Computed values

amorphous ZrO2 film on amorphous Al2O3, Al atom (bonded to 4 O at 1.71 to 1.78 Å; 0.2 Å into the amorphous Al2O3 from the interface) in a stack; r²SCAN ΔSCF on HSE06 geometries (remark: atoms' shifts narrowly missed their lab check; one small model of the interface; the frozen core made Al's shifts 12% off in test molecules); Al 2p core-level shift with respect to the mean binding energy in the a-Al2O3 interior -0.61 eV